DFT results

Formula, Symmetry, Functional, Result
C2H18N18, P-1, r2SCAN+rVV10, electron mass (at 3° from a) 4.2 m_e; electron mass (at 18° from b) 35 m_e
Ba5Tm8Zn4O21, I4/m, r²SCAN, distance to the next valence band 0.03 eV